When randomly placed Ag atoms on Al sites in NiAl (space group Pm-3m) (11.8 per 100 lattice sites, or 24% of the Al sites) is calculated with DFT-PBEsol, the rms displacement u_rms of atoms from their lattice sites is 0.12 angstrom and the maximum principal strain of any cell against the equal-volume ideal crystal, uncertainty up to 2 percentage points is 0.8 %. When randomly distributed C interstitials in TiAl (space group P4/mmm) (c = 5.9/100 per lattice site) is calculated with DFT-PBEsol, the rms displacement u_rms of atoms from their lattice sites is 0.06 angstrom, the maximum principal strain of any cell against the equal-volume ideal crystal, uncertainty up to 2 percentage points is 2.3 %, the mean number of aluminum neighbours around an interstitial is 2 and the mean number of titanium neighbours around an interstitial is 4. When a random distribution of Mo on the W sublattice of W (space group Im-3m) (c = 12.0/100 per lattice site) is calculated with DFT-PBEsol, the rms displacement u_rms of atoms from their lattice sites is 0.00 angstrom and the maximum principal strain of any cell against the equal-volume ideal crystal, uncertainty up to 2 percentage points is 0.1 %. We ran DFT-PBEsol on randomly placed Ar atoms on Ru sites in Ru (space group P63/mmc) (6.2 per 100 lattice sites) and found that its rms displacement u_rms of atoms from their lattice sites is 0.13 angstrom and its maximum principal strain of any cell against the equal-volume ideal crystal, uncertainty up to 2 percentage points is 0.7 %. We ran DFT-PBEsol on a random distribution of Ga on the Ta sublattice of Ta (space group Im-3m) (c = 12.0/100 per lattice site) and found that its rms displacement u_rms of atoms from their lattice sites is 0.08 angstrom and its maximum principal strain of any cell against the equal-volume ideal crystal, uncertainty up to 2 percentage points is 0.7 %.